DFT results

compound & symmetry & system & functional & remark & result & lab value \\
\hline
wakefieldite (yttrium vanadate) & - & Y-site Ta, 1 of 6 replaced & PBEsol & doubtful & total magnetic moment per cell 1.185 μB; maximum spin magnetic moment on a single atom 0.269 μB & - \\
β-MoSi2 & P6222 & C substituting for Si, 1 in 18 & N12-SX & - & theoretical widest DOS gap near the Fermi level E$_F$ 0.378 eV; theoretical energy gap between occupied and unoccupied states 0.378 eV & - \\
PdAu$_2$Sn$_6$ & C2/m & (100) surface plane, 5.0 Å thick & r2SCAN & - & WF 4.5 eV & - \\
calcite-type ScBO3 & R-3c & - & r2SCAN & - & ρ 3.439 g/cm³; average nearest-neighbour interatomic distance 1.527 angstrom; cell parameter a 4.763 angstrom; unit-cell parameter c 15.30 angstrom; mean bond length at the Sc site for 6-fold coordination 2.127 angstrom & density 3.45 g/cm³ (calcite type), a = 4.748, c = 15.262 Å (calcite) \\
CdCl2-type nickel(IV) oxide & - & 2D form, 2L & r2SCAN+D3(BJ) & - & theoretical bandgap energy 1.5 eV & - \\
SrPtPd$_2$As & C2/m & - & AM05 & - & density of states N(E) averaged over approximately E$_F$ ± 0.4 eV 0.469 states/eV per atom & - \\
Mg7In2Ga2 & C2/m & (100) surface, 10.3 Å film & PBEsol & doubtful & density of states N(E) averaged over approximately E$_F$ ± 0.2 eV 0.440 states/eV per atom & - \\
La$_2$RhZn$_3$ & Pmm2 & Rh-site Pd, 1 of 4 replaced & optB88-vdW & - & density of states N(E) averaged over approximately E$_F$ ± 0.4 eV 0.745 states/eV per atom & - \\
BaMnRuP$_2$ & I$\bar{4}$m2 & (100) surface plane, 5.8 Å thick & SevenNet-l3i5 (machine-learned potential) & - & surface energy γ 1.0 J/m^2 & - \\
Sn$_2$Mo$_2$S$_5$Se$_3$ & Cm & - & HISS & - & theoretical bandgap energy 1.1 eV & - \\
Bi$_2$Sb$_4$Se$_3$Te$_6$ & Cm & 2D form, 1 monolayer & r2SCAN+D3(BJ) & doubtful & E$_{vac}$ − E$_{CBM}$ 4.3 eV & - \\
LiHg$_2$AlSe$_4$ & I$\bar{4}$ & neutral Al self-interstitial, 40-atom host supercell & optB88-vdW & - & theoretical widest DOS gap near the Fermi level E$_F$ 0.671 eV; theoretical energy gap between occupied and unoccupied states 0.000 eV & - \\
W$_3$Ni$_2$N & P4$_1$32 & neutral W vacancy, 24-atom host supercell & r2SCAN & doubtful: the result may have an error that comes from the set-up or the analysis & average nearest-neighbor outward relaxation at the defect site -0.068 angstrom & - \\
Sc$_2$SiSe & R$\bar{3}$m & (11$\bar{2}$0) surface plane, 3.8 Å thick & HSE12s & doubtful: this k-mesh is coarse for a metal & ionization energy 4.6 eV & - \\
Hf$_2$Zr$_3$SSe$_9$ & Cm & - & r2SCAN+D3(BJ) & - & mean bond length at the Hf site for 6-fold coordination 2.644 angstrom; mean bond length at the Zr site for 6-fold coordination 2.680 angstrom & - \\
NbIr & Pmma & Ta substituting for Nb (site 1 of 2), 1 in 12 & r2SCAN & - & substitution energy E$_{sub}$ -0.1 eV & - \\